Computed values

the (1 0 0) LaIr2B2C surface in I4/mmm (film 7.7 angstroms in thickness) was studied in v2-sregTM, where its electronic DOS in a window of about ±0.2 eV centered on the Fermi energy equals 0.437 states/eV per atom. HfCu4Zn in F-43m was studied in r²SCAN, where its lattice constant a equals 6.847 Å. Within r²SCAN, Hf3TiIn2Al2 in I4mm is found to have a volume of 19.3 Å³ per atom. The (100) surface of GdTiO3 in Pnma (5.6 Å film) was studied in PBEsol+DMFT, where its maximum PM-phase persistent d-shell moment equals 0.798 μ_B and its largest instantaneous d-electron local moment equals 1.341 μ_B. Within r²SCAN+rVV10, a Hg_Al center (4-fold site) in brownmillerite-type Ca2Al2O5 (site fraction 1/8) (remark: doubtful: the moment doesn't fit the electron count, so bands are partly filled on this k-mesh) is found to have a total magnetization of the cell of 0.778 μ_B and a maximum atom-resolved spin moment of 0.126 μ_B. ZrFeH in Pmma was studied in PBEsol+DMFT, where its maximum PM-phase persistent d-shell moment equals 0.875 μ_B, its largest instantaneous d-electron local moment equals 1.856 μ_B and its mass enhancement factor equals 2.449. Within HSE12s, the (1 0 0) TaNi5 surface in C2/m (film 3.8 angstroms in thickness) is found to have a calculated energy gap of 0.00 eV. Hf substituting for Ti in Ti2IrRhNi2Al2 in P-4m2 (1 in 8) was studied in HSE06, where its electronic DOS in a window of about ±0.4 eV centered on the Fermi energy equals 0.527 states/eV per atom. Sc5Zn4Al in P4/mmm was studied in PET-OMat-S (machine-learned potential), where its isotropic shear modulus μ (Hill approximation) equals 39.50 GPa, its Young's modulus E in the Hill approximation equals 100.6 GPa, its stiffness matrix element C11 equals 98.01 GPa, its stiffness matrix element C12 equals 59.83 GPa, its stiffness matrix element C13 equals 63.61 GPa and its stiffness matrix element C33 equals 94.62 GPa. the (1 1 0) LaNi3Zn2 surface in Cmcm (film 6.1 angstroms in thickness) was studied in WC, where its work function Φ equals 2.87 eV. Within GGA-PBEsol, Zn substituting for In in La6In2NO in Fm-3m (1 in 8) is found to have an electronic DOS in a window of about ±0.4 eV centered on the Fermi energy of 0.614 states/eV per atom. Nb2VMo in F-43m was studied in HSE06, where its electronic DOS in a window of about ±0.4 eV centered on the Fermi energy equals 0.940 states/eV per atom. A neutral v_Ti center in TiPd5Sb in P4/mmm (28-site supercell, all Δμ = 0 relative to the elemental phases) was studied in HSE06 (remark: doubtful: it includes the strain energy of another functional's geometry), where its formation enthalpy equals 2.35 eV. Within LDA, ordered Ir2Te1.25S1.75 in P1 (remark: doubtful: it includes the strain energy of another functional's geometry) is found to have a formation energy from the elements of -0.16 eV per atom. WC-type MoN in P-6m2 was studied in BEEF-vdW, where its electronic DOS in a window of about ±0.4 eV centered on the Fermi energy equals 0.577 states/eV per atom. A Si_Ag center (site 1 of 2) in 4H-Ag (site fraction 1/36) was studied in HSE03, where its electronic DOS in a window of about ±0.4 eV centered on the Fermi energy equals 0.241 states/eV per atom. Zn2Ge2TeSe in Pm was studied in r²SCAN (remark: doubtful: this method may have relaxed the cell to another structure than the given one), where its electronic DOS in a window of about ±0.4 eV centered on the Fermi energy equals 0.322 states/eV per atom and its alloy formation enthalpy from the P3m1 parent compounds ZnGeTe and ZnGeSe equals 1.294 meV/atom. the (10-10) Ga3As2Sb surface in P31m (film 18.5 angstroms in thickness) was studied in rSCAN, where its calculated energy gap equals 0.74 eV. Within HSE12s, a neutral v_Te center (site 1 of 3) in PdTa2Te6 in C2/m (27-atom host supercell) is found to have an electronic DOS in a window of about ±0.4 eV centered on the Fermi energy of 0.326 states/eV per atom. Within MACE-MPA-0 (machine-learned potential), TaIr2 in Cmmm (remark: without LO-TO splitting) is found to have a highest Γ-point phonon frequency of 180 cm⁻¹. Within r²SCAN, Co3Zn in R-3m is found to have an electronic DOS in a window of about ±0.2 eV centered on the Fermi energy of 0.579 states/eV per atom, an average Fermi velocity of 4.280 10⁵ m/s, a spin polarisation near the Fermi level of -52.82 % and a maximum atom-resolved spin moment of 1.892 μ_B. Within optB88-vdW, Ta3TeI7 in P63mc is found to have an electron effective mass of 0.92 m_0. NaMg2InSe4 in I-42m was studied in HSE06, where its lattice constant a equals 6.241 Å, its c-axis length equals 11.67 Å, its density equals 3.671 g/cm3, its mean NN distance equals 2.619 Å and its minimum atomic pair distance r_min equals 2.590 Å. Sr2Mg6Sn3 in P-62m was studied in vdW-DF2 (remark: doubtful: it includes the strain energy of another functional's geometry), where its formation energy from the elements equals -0.31 eV per atom.